DFT results

## MoS$_2$ in the monolayer limit, one impact of a neutral 50 eV Ar atom, 55° off normal, 0 K slab, initial line of flight 1.18 and 1.53 Å from two S atoms of the top layer, depth z positive into the slab from the outermost host atom
r2SCAN molecular dynamics results
remark: one trajectory, not a mean
distance from the projectile to the nearest atom at 0.8 fs: 3.73 Å
distance from the projectile to the nearest atom at 5 fs: 3.36 Å
distance from the projectile to the nearest atom at 9.2 fs: 3.10 Å
distance from the projectile to the nearest atom at 13.4 fs: 2.96 Å
distance from the projectile to the nearest atom at 17.6 fs: 2.41 Å
distance from the projectile to the nearest atom at 21.9 fs: 1.91 Å

## reconstructed β-Si$_3$N$_4$(0001) surface, free of adsorbates, one impact of a neutral 25 eV N atom, perpendicular impact on a slab at 0 K, lateral offsets of 1.78 Å from N lying 0.8 Å below the uppermost host atom and 0.46 Å from Si lying 1.9 Å below it, depth negative above that atom
r2SCAN molecular dynamics results
remark: one trajectory, not a mean
distance from the projectile to the nearest atom at 22.6 fs: 1.66 Å
distance from the projectile to the nearest atom at 29 fs: 1.71 Å
distance from the projectile to the nearest atom at 42.4 fs: 1.31 Å
distance from the projectile to the nearest atom at 93.9 fs: 1.54 Å
distance from the projectile to the nearest atom at 162.5 fs: 1.30 Å
distance from the projectile to the nearest atom at 219.4 fs: 1.17 Å

## p(2×2)-reconstructed clean Si(100) with buckled dimers, one impact of a neutral 25 eV H atom, incidence ⊥ surface, top-layer Si 1.79 Å off the incident axis, another Si 0.84 Å off it at depth 1.4 Å, slab T = 0 K, depth from the top host atom (+ below, − above)
r2SCAN molecular dynamics results
remark: the pseudopotentials make the closest collision's repulsion too low; one trajectory, not a mean
distance from the projectile to the nearest atom at 0.1 fs: 3.08 Å
distance from the projectile to the nearest atom at 1 fs: 2.59 Å
distance from the projectile to the nearest atom at 1.9 fs: 2.17 Å
distance from the projectile to the nearest atom at 2.8 fs: 1.86 Å
distance from the projectile to the nearest atom at 3.7 fs: 1.66 Å
distance from the projectile to the nearest atom at 4.6 fs: 1.17 Å

## bare TiN(100), one impact of a neutral 25 eV F atom, incident along the normal, on a line that passes 1.08 Å from N at the top and 1.12 Å from Ti 0.2 Å below the top, slab at 0 K, depths below the host's highest atom, negative above it
r2SCAN molecular dynamics results
remark: one trajectory, not a mean
distance from the projectile to the nearest atom at 29.6 fs: 1.50 Å
distance from the projectile to the nearest atom at 47.2 fs: 2.30 Å
distance from the projectile to the nearest atom at 118.1 fs: 2.71 Å
distance from the projectile to the nearest atom at 197.5 fs: 2.55 Å
distance from the projectile to the nearest atom at 291.1 fs: 2.35 Å
distance from the projectile to the nearest atom at 399.5 fs: 1.81 Å

## Mo(110) + 0.5 ML O (3-fold hollow, 2×1), one impact of a neutral 15 eV Ar atom, incident along the normal, on a line that passes 0.97 Å from Mo 0.1 Å below the top and 1.70 Å from Mo at the top, slab at 0 K, depths below the host's highest atom, negative above it
r2SCAN molecular dynamics results
remark: one trajectory, not a mean
distance from the projectile to the nearest atom at 52.7 fs: 2.08 Å
distance from the projectile to the nearest atom at 67.5 fs: 2.63 Å
distance from the projectile to the nearest atom at 81 fs: 2.87 Å
distance from the projectile to the nearest atom at 94.1 fs: 3.23 Å
distance from the projectile to the nearest atom at 107 fs: 3.62 Å
distance from the projectile to the nearest atom at 119.9 fs: 4.04 Å

## hydroxylated monoclinic HfO2(-111), with 2.3 terminal OH and 2.3 bridging OH per nm², one impact of a neutral 50 eV Ar atom, incident along the normal, aimed at a point 0.1 Å from the highest Hf atom, on a line that passes 1.78 Å from O 0.7 Å below the top and 0.10 Å from Hf 1.7 Å below the top, slab at 0 K, depths below the host's highest atom, negative above it
r2SCAN molecular dynamics results
remark: the pseudopotentials make the closest collision's repulsion too high; one trajectory, not a mean
distance from the projectile to the nearest atom at 0.8 fs: 3.61 Å
distance from the projectile to the nearest atom at 5 fs: 3.11 Å
distance from the projectile to the nearest atom at 9.2 fs: 2.66 Å
distance from the projectile to the nearest atom at 13.4 fs: 2.28 Å
distance from the projectile to the nearest atom at 17.6 fs: 1.82 Å
distance from the projectile to the nearest atom at 23.1 fs: 1.38 Å

## siloxane-terminated bare α-quartz SiO$_2$(0001), one impact of a neutral 25 eV H atom, incident along the normal, aimed at a point 0.1 Å from the highest Si atom, on a line that passes 1.57 Å from O at the top and 1.51 Å from O 0.1 Å below the top, slab at 0 K, depths below the host's highest atom, negative above it
r2SCAN molecular dynamics results
remark: the pseudopotentials make the closest collision's repulsion too low; one trajectory, not a mean
distance from the projectile to the nearest atom at 0.1 fs: 2.87 Å
distance from the projectile to the nearest atom at 1 fs: 2.37 Å
distance from the projectile to the nearest atom at 2 fs: 1.79 Å
distance from the projectile to the nearest atom at 2.9 fs: 1.18 Å
distance from the projectile to the nearest atom at 4.1 fs: 0.71 Å
distance from the projectile to the nearest atom at 4.6 fs: 0.87 Å

## adsorbate-free MgO(100), one impact of a neutral 35 eV Ar atom, incident along the normal, aimed at a point 0.1 Å from the highest Mg atom, on a line that passes 0.10 Å from Mg at the top and 0.09 Å from O 2.1 Å below the top, slab at 0 K, depths below the host's highest atom, negative above it
r2SCAN molecular dynamics results
remark: one trajectory, not a mean
distance from the projectile to the nearest atom at 45.4 fs: 2.25 Å
distance from the projectile to the nearest atom at 79 fs: 2.31 Å
distance from the projectile to the nearest atom at 97.8 fs: 2.60 Å
distance from the projectile to the nearest atom at 113.9 fs: 2.70 Å
distance from the projectile to the nearest atom at 149 fs: 3.37 Å
distance from the projectile to the nearest atom at 166.3 fs: 4.01 Å

## WS$_2$ in the monolayer limit, one impact of a neutral 5 eV H atom, perpendicular impact aimed 0.49 Å off the topmost S and 1.42 Å off W 1.6 Å under the top, slab held at 0 K, depths counted downward from the highest host atom, negative above it
r2SCAN molecular dynamics results
remark: one trajectory, not a mean
distance from the projectile to the nearest atom at 11.3 fs: 1.87 Å
distance from the projectile to the nearest atom at 13.4 fs: 1.61 Å
distance from the projectile to the nearest atom at 17.6 fs: 1.61 Å
distance from the projectile to the nearest atom at 21.8 fs: 2.39 Å
distance from the projectile to the nearest atom at 28 fs: 2.52 Å
distance from the projectile to the nearest atom at 32.2 fs: 3.11 Å

## free-standing SLG, one impact of a neutral 50 eV Ar atom, 55° off normal, 0 K slab, initial line of flight 1.92 and 1.27 Å from two C atoms of the top layer, depth z positive into the slab from the outermost host atom
r2SCAN molecular dynamics results
remark: one trajectory, not a mean
distance from the projectile to the nearest atom at 0.8 fs: 3.45 Å
distance from the projectile to the nearest atom at 5 fs: 3.11 Å
distance from the projectile to the nearest atom at 9.2 fs: 2.82 Å
distance from the projectile to the nearest atom at 13.4 fs: 2.47 Å
distance from the projectile to the nearest atom at 17.6 fs: 2.07 Å
distance from the projectile to the nearest atom at 21.9 fs: 1.76 Å

## bare Cu(110), one impact of a neutral 25 eV Ar atom, incident along the normal, on a line that passes 1.25 Å from Cu at the top and 1.01 Å from Cu 1.1 Å below the top, slab at 0 K, depths below the host's highest atom, negative above it
r2SCAN molecular dynamics results
remark: one trajectory, not a mean
distance from the projectile to the nearest atom at 1.2 fs: 3.97 Å
distance from the projectile to the nearest atom at 7.1 fs: 3.36 Å
distance from the projectile to the nearest atom at 13 fs: 2.77 Å
distance from the projectile to the nearest atom at 19 fs: 2.21 Å
distance from the projectile to the nearest atom at 25.1 fs: 1.74 Å
distance from the projectile to the nearest atom at 32.3 fs: 1.62 Å